Computed values

| Compound | Symmetry | System | Method | Result |
|---|---|---|---|---|
| Al₅InP₂As₄ | P3m1 | [1-100] axis strained uniaxially by -1% | HSE06 | conduction-band effective mass 0.33 m_0 |
| Mg₄ZnS₅ | R3m | [11-20] axis strained uniaxially by -0.75% | PBEsol | average volume per atom 22 A^3/atom |
| LiInO2 | R-3m | - | PBEsol | ΔH_f -1.7 eV/atom |
| TiZrN₂ | P-6m2 | - | RPA@r²SCAN | ΔH_f -1.7 eV/atom |